Compound, Symmetry, Case, Method, Formation energy [eV]
CaMgGe, P31m, "neutral magnesium monovacancy (V_Mg), relative to the pure elements, supercell of 27 atoms", PET-OMat-S (machine-learned potential), 1.35